Calculated properties

With PET-OMAD-S+D3(BJ) (machine-learned potential), we obtain for phosphorus replacing carbon in PtK₂C₂ [P3̄m1, trigonal] (1 in 12) a substitution energy E_sub of 0.7 eV.

With LDA, we obtain for B substituting for Si in Si4C3Ge [P-43m] (1 in 32) (remark: doubtful: it includes the strain energy of another functional's geometry) a substitution energy E_sub of 1.5 eV.

With PBE, we obtain for indium replacing lead in TaPb₂ScO₆ [Amm2, orthorhombic] (1 in 8) (remark: doubtful: it includes the strain energy of another functional's geometry) a substitution energy E_sub of 1.1 eV.

With PBE, we obtain for Au substituting for Pt in NiAs-type PtSb [P63/mmc] (1 in 16) a substitution energy E_sub of 0.8 eV.

With PET-OMAD-S+D3(BJ) (machine-learned potential), we obtain for Br substituting for S in ZrSnSSe3 [P3m1] (1 in 4) a substitution energy E_sub of -0.1 eV.

With PBE, we obtain for titanium replacing hafnium (8-fold site) in Hf₅Si₃N [P6₃/mcm, hexagonal] (1 in 20) a substitution energy E_sub of -0.3 eV.

Calculations on Au substituting for Pd in PdSe2 [Pa-3] (1 in 8) with r2SCAN yield a substitution energy E_sub of 1.0 eV.

Calculations on antimony replacing germanium (site 2 of 2) in ordered Ge₀.₇₅Si₀.₂₅O₂ [C2, monoclinic] (1 in 6) with r2SCAN (remark: doubtful) yield a substitution energy E_sub of 2.5 eV.

With r2SCAN+rVV10+SOC, we obtain for Sr substituting for La in orthorhombic LaScO3 [Pnma] (1 in 8) (remark: doubtful: it includes the strain energy of another functional's geometry) a substitution energy E_sub of 4.0 eV.

Calculations on phosphorus replacing carbon (site 2 of 3) in NbTa₃C₃ [R3m, rhombohedral] (1 in 12) with PET-OMat-S (machine-learned potential) yield a substitution energy E_sub of 1.7 eV.

With r2SCAN, we obtain for vanadium replacing tungsten in WHfO₄ [Cmmm, orthorhombic] (1 in 4) (remark: doubtful: it includes the strain energy of another functional's geometry) a substitution energy E_sub of -2.7 eV.

Calculations on silicon replacing gallium in Al₃Ga₂InP₆ [Cm, monoclinic] (1 in 6) with PET-OMat-S (machine-learned potential) yield a substitution energy E_sub of 0.6 eV.

With r2SCAN+SOC, we obtain for bismuth replacing hafnium (site 2 of 3) in TaHfCN [P1, triclinic] (1 in 6) (remark: doubtful: it includes the strain energy of another functional's geometry) a substitution energy E_sub of 8.4 eV.

Calculations on Sb substituting for Ge (site 2 of 4) in Ge2Si3 [Imm2] (1 in 12) with LDA (remark: doubtful: it includes the strain energy of another functional's geometry) yield a substitution energy E_sub of 0.9 eV.

With rSCAN, we obtain for zinc replacing aluminum (site 3 of 3) in ordered Ga₀.₅Al₀.₅As [P3m1, trigonal] (1 in 9) (remark: doubtful: it includes the strain energy of another functional's geometry) a substitution energy E_sub of 1.3 eV.

With PBEsol, we obtain for lead replacing indium in AlGaIn₂Sb₄ [Pmm2, orthorhombic] (1 in 8) (remark: doubtful) a substitution energy E_sub of 0.8 eV.

With SevenNet-l3i5 (machine-learned potential), we obtain for antimony replacing tin in Sn₂GeSiO₈ [Cmmm, orthorhombic] (1 in 4) a substitution energy E_sub of 1.4 eV.

Calculations on Sn substituting for Al (next to 8 Al, 1 Ti and 3 W) in TiWAl6 [C2/m] (1 in 18) with PET-OMat-S (machine-learned potential) yield a substitution energy E_sub of 1.4 eV.

Calculations on gallium replacing cadmium in ordered Cd₀.₅Zn₀.₅S [P4̄m2, tetragonal] (1 in 8) with PBE yield a substitution energy E_sub of 0.9 eV.

With PBE+D3(BJ), we obtain for indium replacing cadmium in Zn₂CdO₃ [P3m1, trigonal] (1 in 4) (remark: doubtful: it includes the strain energy of another functional's geometry) a substitution energy E_sub of -0.9 eV.

With PBEsol, we obtain for boron replacing nitrogen (next to 1 Hf and 5 Ti) in HfTiCN [P4mm, tetragonal] (1 in 8) a substitution energy E_sub of 2.8 eV.

With LDA, we obtain for chlorine replacing sulfur (site 5 of 6) in SnNbHfS₆ [P3m1, trigonal] (1 in 24) (remark: doubtful: it includes the strain energy of another functional's geometry) a substitution energy E_sub of -0.7 eV.

Calculations on arsenic replacing silicon (next to 3 Ge and 1 Si) in GeSi₂ [P3m1, trigonal] (1 in 16) with PET-OMat-S (machine-learned potential) yield a substitution energy E_sub of 0.3 eV.

With r2SCAN, we obtain for aluminum replacing germanium (next to 4 Ge) in ordered Ge₀.₇₅Si₀.₂₅ [R3m, rhombohedral] (1 in 21) (remark: doubtful) a substitution energy E_sub of 0.4 eV.